Simulation summary

Crystal & Symmetry & Method & Remark & Energy relative to the composition-weighted average of Ac$_4$Cu$_4$O$_4$SeS$_3$ and Ac$_4$Ag$_4$O$_4$SeS$_3$ in their I4mm forms [meV atom⁻¹] \\
\hline
Ag$_2$Cu$_2$Ac$_4$O$_4$SeS$_3$ & Fmm2 & HSEsol & doubtful: it includes the strain energy of another functional's geometry & 22.16 \\